Compound, Case, Theory, Remark, Harmonic wavenumber (intensity-weighted mean) [cm-1], Harmonic wavenumber with D in place of H [cm-1]
(101) surface of α-cristobalite SiO2 with 4.9 Q³ silanols/nm², "band of the O-H stretch of weakly hydrogen-bonded OH bonded to Si (the lower in wavenumber of 2 such; 4 modes per cell) at the reacting site after the step O-SiMe3* + BCl3 → O-BCl2* + SiMe3Cl (earlier: SiMe3(NMe2) binds at O-H and loses NMe2 as HNMe2), 1.6 nm² per periodic cell", r2SCAN+rVV10, such values missed their lab check in r2SCAN+rVV10; the product may have lower forms, 3745, 2728